When SnPd₅Se₂ (I4/mmm) ((001) plane strained biaxially by +3%) is calculated with r²SCAN+D3(BJ), the electronic DOS in a window of about ±0.2 eV centered on the Fermi energy is 0.499 states/eV per atom and the mean biaxial stress (tension positive) is 2.721 GPa.
When Pt (I4/mmm) is calculated with WC, the electronic DOS in a window of about ±0.2 eV centered on the Fermi energy is 1.139 states/eV per atom and the average Fermi velocity is 6.464 10⁵ m/s.
When Ru₂Si (P6̄2m) is calculated with mBEEF, the electronic DOS in a window of about ±0.2 eV centered on the Fermi energy is 0.601 states/eV per atom.
We ran LDA on Mo₂Nb (Cmcm) and found that its electronic DOS in a window of about ±0.2 eV centered on the Fermi energy is 0.525 states/eV per atom.
When Al₂ZrSi (I4̄m2) is calculated with PBEsol, the electronic DOS in a window of about ±0.2 eV centered on the Fermi energy is 0.229 states/eV per atom, the average Fermi velocity is 4.060 10⁵ m/s, the direction-averaged Drude plasma frequency is 2.821 eV, the ω_p (basal plane) is 3.084 eV, the c-axis unscreened plasma energy is 2.203 eV and the ρ_0λ averaged over transport directions is 31.37 10⁻¹⁶ Ω m².
When CaAg3Ga2 (Cmmm) (+1% biaxial strain in the (001) plane) is calculated with PBEsol, the electronic DOS in a window of about ±0.2 eV centered on the Fermi energy is 0.354 states/eV per atom, the energy relative to the unstrained structure is 1.554 meV per atom and the mean biaxial stress (tension positive) is 1.280 GPa.
We ran optB86b-vdW on PtIrCaSi₂ (I4̄m2) and found that its electronic DOS in a window of about ±0.2 eV centered on the Fermi energy is 0.389 states/eV per atom.
We ran r²SCAN+D3(BJ) on Cu₂Zr₂GeSiP₂ (P4̄m2) and found that its electronic DOS in a window of about ±0.2 eV centered on the Fermi energy is 0.134 states/eV per atom.
When Ti2Pt2NiCuAl2 (P-4m2) is calculated with optB86b-vdW, the electronic DOS in a window of about ±0.2 eV centered on the Fermi energy is 0.646 states/eV per atom.
When IrLaP (I4₁md) is calculated with r2SCAN, the electronic DOS in a window of about ±0.2 eV centered on the Fermi energy is 0.572 states/eV per atom.
When tantalum nitride (Pm3̄m) (keeping the WN lattice) is calculated with optPBE-vdW, the electronic DOS in a window of about ±0.2 eV centered on the Fermi energy is 0.705 states/eV per atom.
When MgTiZn2 (Fm-3m) is calculated with BEEF-vdW, the electronic DOS in a window of about ±0.2 eV centered on the Fermi energy is 0.580 states/eV per atom, the average Fermi velocity is 3.155 10⁵ m/s, the direction-averaged Drude plasma frequency is 3.390 eV and the ρ_0λ averaged over transport directions is 18.25 10⁻¹⁶ Ω m².
We ran r2SCAN on Nb6Cr (C2/m) (+1% uniaxial strain along [100]) and found that its electronic DOS in a window of about ±0.2 eV centered on the Fermi energy is 1.231 states/eV per atom, its energy relative to the unstrained structure is 0.303 meV per atom and its uniaxial stress (tension positive) is 0.430 GPa.
When α-hafnium ((101̄0) plane strained biaxially by -1%) is calculated with optB88-vdW, the electronic DOS in a window of about ±0.2 eV centered on the Fermi energy is 0.810 states/eV per atom, the average Fermi velocity is 3.923 10⁵ m/s, the energy relative to the unstrained structure is 3.337 meV per atom and the mean biaxial stress (tension positive) is -2.285 GPa.
When Al₂Ag₂La (I4/mmm) (uniaxial [110] strain of +3%) is calculated with r²SCAN+D3(BJ)+SOC, the electronic DOS in a window of about ±0.2 eV centered on the Fermi energy is 0.524 states/eV per atom, the energy relative to the unstrained structure is 3.914 meV per atom and the uniaxial stress (tension positive) is 1.950 GPa.
We ran optB86b-vdW on Co₂RhLa (R3̄m) and found that its electronic DOS in a window of about ±0.2 eV centered on the Fermi energy is 1.438 states/eV per atom, its average Fermi velocity is 1.967 10⁵ m/s, its spin polarization near the Fermi level is -52.04 % and its largest on-site spin moment is 1.045 μB.